Computed values

compound  space group  case  functional  remark  migration volume ΔVm along [010] [Å^3]  Vineyard prefactor for migration along b [THz]  absolute value of the imaginary vibrational frequency of the transition state for the hop along b [THz]
TiSi2  Cmcm  interstitial Ti  DFT-r2SCAN  not checked against measurements; its lowest form is Ti on Si's site plus Si interstitial; a lower path may exist; uses lower magnetic states in which it wasn't relaxed  3.9  23  2.4